Calculated properties

Formula; Space group; System; Functional; Remark; Result
TiNiAl3; P3m1; -; PBEsol; -; N(E) within ~0.2 eV of EF 0.706 states/eV per atom
orthorhombic ordered CdSnSe1.5Te0.5; Amm2; same cell size and shape as Pb2Sn2Se3Te; rVV10; -; N(E) within ~0.2 eV of EF 0.194 states/eV per atom
monoclinic Ba2SnIn; Cm; -; LDA; -; "N(E) within ~0.2 eV of EF 0.722 states/eV per atom; mean magnitude of the group velocity on the Fermi surface 3.454 10⁵ m/s"
B2 YbIn; -; -; PBEsol; doubtful; N(E) within ~0.2 eV of EF 0.438 states/eV per atom
trigonal TaNb2CN2; P3m1; -; r2SCAN; -; N(E) within ~0.2 eV of EF 0.398 states/eV per atom
tetragonal V2MoNi; P4/mmm; -; HSE12s; -; "N(E) within ~0.2 eV of EF 0.837 states/eV per atom; mean magnitude of the group velocity on the Fermi surface 3.306 10⁵ m/s"
tetragonal SrMoPO2; P4/mmm; under 16 GPa pressure; HSE06; -; N(E) within ~0.2 eV of EF 0.183 states/eV per atom
rhombohedral Mn2Pd4InP; R-3m; -; HSE06; -; "N(E) within ~0.2 eV of EF 0.296 states/eV per atom; spin polarisation near the Fermi level -13.43 %; maximum site-projected spin moment 4.426 Bohr magnetons"
SnCd3SeTe3; Amm2; -; PBEsol; -; N(E) within ~0.2 eV of EF 0.130 states/eV per atom
antiperovskite Lu3AlC; -; -; HSE06; -; N(E) within ~0.2 eV of EF 0.088 states/eV per atom
trigonal PdAuAgSn2; P3m1; -; r2SCAN; -; N(E) within ~0.2 eV of EF 0.302 states/eV per atom
Lu4ZrAg5; P4/mmm; -; PBEsol; -; N(E) within ~0.2 eV of EF 0.775 states/eV per atom